Simulation summary

substitutional S on Sc sites at the Al3Sc(111)/O-terminated α-quartz SiO2(0001) coincidence interface (0.87 nm² of interface per solute atom, surface cell ratio 3:4, relative rotation 30°, residual SiO2 strain 1.7% / 1.7%) was studied in r2SCAN (remark: not checked against measurements; an idealized interface, with no sites tried inside the SiO2; the partner has distorted; a lower structure may exist; the conductor would break within itself first; the fracture surfaces are metastable; the bare oxygen-rich face may have a lower form), where its free surface segregation energy, bulk Al3Sc substitutional site → Al3Sc fracture surface (negative when surface-bound) equals -3.53 eV. S substituting for Al at the coincidence interface of Al3Sc(111) with Ti(0001) (one solute atom per 0.87 nm², matched at 1:4 surface cells, rotated by 0°, Ti strained by -1.6% and -1.6%) was studied in r2SCAN (remark: not checked against measurements; an idealized interface, with no sites tried inside the Ti; the conductor would break within itself first), where its free-surface segregation energy from a substitutional site in bulk Al3Sc (negative if bound) (solute on the Ti fracture surface) equals -3.05 eV.